Calculated properties

Task: estimate the DFT-HSE06 result for wurtzite GaN alloyed with Zn and Ge at 16.7% and 16.7% of the cation sites, respectively (zero external stress, random alloy modelled by one Ga32Zn8Ge8N48 SQS) (remark: not checked against measurements).
Answer: electromechanical coupling factor kt² 1.3 %

Task: estimate the HSE06-D3(BJ)//r²SCAN+rVV10 result for the reaction SiH2I2(g) → SiH2I* + I* (dissociative adsorption) at the two atoms of one dimer (bare Ge and bare Ge) on hydrogen-passivated (2×1) reconstruction of the germanium (001) surface, outside the reaction site (2.56 nm² surface cell) (remark: r2SCAN+rVV10 missed its lab check on barriers).
Answer: barrier height referenced to the adsorbed state 0.19 eV, transition-state energy relative to the separated reactants -0.74 eV, E_a,rev 1.71 eV and effective energy barrier (largest climb from any state to any later state on the path) 0.19 eV

Q: What does HSE06-D3(BJ)//r²SCAN+rVV10 give for the reaction SiH3Cl(g) → SiH3* + Cl* (dissociative adsorption) at the two atoms of the upper terrace's last dimer (bare Si and bare Si) on otherwise H-saturated Si(001)(2×1) containing rebonded SB steps (4.73 nm² surface cell) (remark: not checked against measurements)?
A: The adsorption energy before reaction (negative if bound) is -0.40 eV and the energy of reaction, from isolated reactants to product is -2.45 eV.

Q: What does DD-r²SCAN give for Ag on Ga's site in wurtzite GaN [P63mc] (net spin 1 μB at charge -1 and 0 μB at charge -2, in a metastable form at charge -1)?
A: The ε(-/2-) − E_v is 2.09 eV and the E_c − ε(-/2-) is 1.60 eV.